bare Ru(0001), surface Ru atom (bonded to 9 Ru, and to N of the adsorbate; level with the adsorbate-free surface's top heavy atom; one of 2 alike) beside the adsorbed product of the step Ta(NMe2)5 → Ta(NMe2)4* + NMe2*, coverage 0.99 per nm²; r2SCAN on r2SCAN+rVV10 geometries (remark: the product may have lower forms); Bader charge on Ru in the ground state: 0.11 e; Bader charge of Ru with the core hole (hole charge included): -0.18 e